First-principles data

monoclinic Bi₂Au₄Ba₃ [C2/m]; r2SCAN+rVV10; Ba 5d partial density of states at the Fermi level per eV per Ba atom: 0.26; Au 5d partial density of states at the Fermi level per eV per Au atom: 0.098; Bi 6s partial density of states at the Fermi level per eV per Bi atom: 0.013; Bi 6p partial density of states at the Fermi level per eV per Bi atom: 0.59
monoclinic Pt₃BBi [C2/m]; r2SCAN; Pt 5d partial density of states at the Fermi level per eV per Pt atom: 0.35; B 2p partial density of states at the Fermi level per eV per B atom: 0.21; Bi 6s partial density of states at the Fermi level per eV per Bi atom: 0.047; Bi 6p partial density of states at the Fermi level per eV per Bi atom: 0.52